Computed values

Q: What does HSE06 hybrid DFT give for an antimony-on-aluminum substitution in ordered In0.75Al0.25As [P-43m] (alloy with ordered site occupancies)?
A: The shortest Sb–As bond length, q = +2 is 2.62 Å and the Sb off-site displacement, q = +2 is 0.00 Å.